| Crystal | System | Method | Substitution energy [eV] |
|---|---|---|---|
| corundum-type In2S3 | Se incorporated on the S sublattice, 1/24 substitution | r²SCAN | 0.28 |